First-principles data

Si₃C (space group Cmcm) / PBEsol / D(E) averaged from about 0.4 eV below to about 0.4 eV above E_F 0.194 states/eV per atom
W₂SeTe₃ (space group P2/m), two-dimensional structure, 1L / rev-vdW-DF2 (remark: doubtful) / electron affinity 3.8 eV
Hf₂Pt₃S₇Se₃ (space group Cm) / optB88-vdW / calculated VBM–CBM gap 0.6 eV
CsKZnSn (space group Ama2) / PET-OMAD-S (machine-learned potential) / volume per atom 38 Å³ per atom
Ba₂BiNbO₆(010) (space group C2/m), thickness t = 12.0 Å / MACE-MPA-0 (machine-learned potential) / γ_surf 0.6 J/m^2
FeCo₅ (space group P4/mmm) / HSE06 / total magnetic moment per atom 2.1 μB/atom
TaNbTe₈ (space group P422) / PET-OMAD-S (machine-learned potential) / Hill-averaged shear modulus G_H 25.52 GPa / Young's modulus E in the Hill approximation 61.69 GPa / maximum phonon frequency at Γ (simulation cell) 219.6 1/cm / Poisson's ratio ν_H in the Hill approximation 0.209 / isotropic aggregate V_P 3.045 km/s / polycrystalline shear wave velocity 1.848 km/s
hexagonal magnesium diboride, copper replacing magnesium, x_Cu = 12.5% / PBEsol / D(E) averaged from about 0.4 eV below to about 0.4 eV above E_F 0.226 states/eV per atom
Si₈C₇Ge (space group Pmm2), neutral carbon vacancy (site 3 of 5), 32-atom supercell, referenced to the pure elements / HSE06 (remark: doubtful: it includes the strain energy of another functional's geometry) / E_form 2.3 eV
Ni5Co6 (space group C2/m) / PBEsol / D(E) averaged from about 0.4 eV below to about 0.4 eV above E_F 1.133 states/eV per atom / spin polarisation in the vicinity of the Fermi level -63.03 % / highest spin magnetic moment among all atomic sites 1.692 Bohr magnetons
CsBeCl₃ (space group C2/m) / PET-OMat-S (machine-learned potential) / volume per atom 31 Å³ per atom
CaIn₂Ge₂ (space group P3̄m1) / PBEsol / D(E) averaged from about 0.2 eV below to about 0.2 eV above E_F 0.152 states/eV per atom / Hill-averaged shear modulus G_H 27.36 GPa / Young's modulus E in the Hill approximation 69.38 GPa / elastic constant C11 97.93 GPa / elastic constant C12 39.06 GPa / elastic constant C13 27.74 GPa
Cd₆Sn₂S₄TeSe₃ (space group Fmm2) / PBEsol / ΔE_f -0.5 eV/atom
YbGa2Al2 (space group I4/mmm), (100) surface, 4.1 Å film / rVV10 (remark: doubtful) / D(E) averaged from about 0.2 eV below to about 0.2 eV above E_F 0.501 states/eV per atom
BeP₂ (beryllium diphosphide) (space group P4₁2₁2), (001) surface, thickness t = 12.7 Å / MGGAC / calculated VBM–CBM gap 2.0 eV
Be2HgZnS4 (space group Cm), neutral Li interstitial, 32-atom cell / r2SCAN / max. displacement of host atoms 0.903 Å
Ca3Sn (space group P63/mmc), (0001) surface, 11.1 Å film / SevenNet-l3i5 (machine-learned potential) / γ_surf 0.5 J/m^2
Sn2Pt2SSe7 (space group P1), neutral Se-on-Pt antisite (next to 6 Se), 36-atom cell, from the pure elements / LDA (remark: doubtful: it includes the strain energy of another functional's geometry) / E_form 1.6 eV
Ag₄Al₂Ga (space group Pm) / r2SCAN / ΔE_f 0.0 eV/atom
ZnMoN₂(112̄0) (space group P6₃mc), thickness t = 7.2 Å / r2SCAN / γ_surf 2.6 J/m^2
Co2Ni2GeSi3 (space group Fmm2) / BEEF-vdW (remark: doubtful: it includes the strain energy of another functional's geometry) / ΔE_f -0.3 eV/atom
Sr₂CN₂F₂(112̄0) (space group P3̄m1), thickness t = 8.0 Å / r2SCAN / calculated VBM–CBM gap 3.3 eV
Na₄NiTeO₆ (space group P1̄), neutral sodium vacancy (site 1 of 5), 48-atom supercell, referenced to the pure elements / r2SCAN+rVV10 (remark: doubtful: it includes the strain energy of another functional's geometry) / E_form 3.3 eV
Mg₅In₆Ga (space group Immm) / r2SCAN / ΔE_f -0.1 eV/atom
Ga₂NP(110) (space group Pmc2₁), thickness t = 12.1 Å / HSE06 / calculated VBM–CBM gap 2.0 eV
BeZnCd₄Te₆ (space group Cm) / HSE06 / mass density 5.642 g/cc / mean distance to the closest neighbouring atom 2.631 Å / a-axis length 7.741 Å / unit cell dimension b 13.40 Å / length of lattice vector c 7.317 Å / β angle of the conventional unit cell 90.03 deg
Ga₇AlP₆As₂ (space group Cmm2) / HSE06 / calculated largest gap near E_F 2.071 eV / calculated energy gap between occupied and unoccupied states 2.071 eV
BaCaMg (space group I4mm) / AM05 / D(E) averaged from about 0.4 eV below to about 0.4 eV above E_F 1.122 states/eV per atom
Nb₃Ru (space group P4/mmm), neutral ruthenium vacancy, 32-atom supercell, Ru-rich conditions / PBEsol / E_form 3.5 eV
NaH₃PNO₃ (space group P6₃), silver replacing sodium, substitution level 1/6 / LAK (remark: doubtful: it includes the strain energy of another functional's geometry) / substitution energy E_sub 3.3 eV
LiBeAs (space group P6₃mc) / r2SCAN+D4 (remark: doubtful: it includes the strain energy of another functional's geometry) / ΔE_f -0.6 eV/atom
LaNiCu₁₁ (space group P1̄), neutral copper vacancy (next to 9 Cu, 2 La and 1 Ni), supercell size: 26 atoms / PBEsol / D(E) averaged from about 0.4 eV below to about 0.4 eV above E_F 0.399 states/eV per atom